We ran DFT (r2SCAN) on rhombohedral Ga5N2P2Sb (No. 160) and found that its formation enthalpy is -0.13 eV per atom. We ran DFT (PBEsol) on tetragonal Zr4NiBi2 (No. 140) and found that its formation enthalpy is -0.43 eV per atom.